compound & symmetry & system & theory & remark & conduction-band effective mass [m0] \\
\hline
CaGe2O5 & No. 2 & - & HSE & - & 0.35 \\
Mg2Y2O5 & P63/mmc & - & GGA-PBEsol & - & 0.42 \\
Ca2OS & No. 59 & - & r²SCAN & - & 0.51 \\
KNCO & R3m & - & vdW-DF-cx & - & 0.62 \\
KYbBr3 & Pm-3m & +1.5% biaxial strain in the (111) plane, other dimensions held & r²SCAN & - & 0.38 \\
PbSnMgSe3 & No. 107 & - & r2SCAN+SOC & - & 0.19 \\
K2NiF4-type Ca2GeO4 & I4/mmm & +1.5% biaxial strain in the (001) plane & GGA-PBEsol & - & 0.43 \\
In2Ge2O5 & No. 164 & - & LDA & doubtful: the gap is so narrow that the bands may be inverted & 0.17 \\
KNiSbBr2Cl4 & No. 5 & - & HSE & - & 3.92 \\
cubic SrSnO3 & No. 221 & - & GGA-PBEsol & - & 0.20 \\
C5H8Te3 & No. 15 & at p = 2 GPa & HSE06+D3 & - & 0.72 \\
RbKS5 & No. 8 & - & vdW-DF-C09 & - & 1.00 \\
CaCdOS & No. 186 & - & PBEsol+D3(BJ) & - & 0.26 \\
H8NC3Cl & No. 14 & uniaxial strain ε = +2.4% along [010] & vdW-DF3-opt2 & - & 1.90 \\
PbH3Cl & Cmc21 & - & r2SCAN+rVV10 & - & 0.45 \\
CaTaNO2 & No. 99 & - & r²SCAN & - & 0.62 \\
SnZnHf2O6 & R3 & - & TM & - & 1.25 \\
LaMnSbO6 & No. 149 & at p = 9 GPa & PBEsol+U & - & 1.72 \\
SrTa2O6 & No. 162 & +2.4% biaxial strain parallel to (10-10) & GGA-PBEsol & doubtful & 1.42 \\
LiInGeSe4 & No. 82 & - & GAM & - & 0.22 \\
HP1-SiS2 & - & +1.2% shear deformation between [010] and [100] & r2SCAN+rVV10 & - & 0.65 \\
Cs2YbBrCl3 & No. 67 & - & GGA-PBEsol & - & 0.39 \\
LiAgB2S4 & No. 82 & +1.12% shear deformation between [110] and [001] & r²SCAN & - & 0.44 \\
HgMg3S3Te & No. 160 & - & r²SCAN & - & 0.17 \\
Nb9AsO25 & No. 85 & +3% [110] uniaxial strain, lateral dimensions fixed & HSE & doubtful & 1.14 \\
CuVF6 & No. 148 & - & PBEsol+U & doubtful & 2.39 \\
Li4SnSiS6 & No. 8 & - & HSE & doubtful & 0.41 \\
Pb4Sb6S13 & No. 1 & at p = 1.5 GPa & SG4 & - & 0.31 \\
KVCl6 & No. 216 & - & AM05 & doubtful & 2.09 \\
Pb2SnTiO6 & Fm-3m & +0.75% biaxial strain in the (001) plane & GGA-PBEsol & - & 0.27 \\
Al5AgSeS7 & No. 160 & - & GGA-PBEsol & - & 0.25 \\
LuAlH6 & R-3m & - & rev-vdW-DF2 & - & 0.28 \\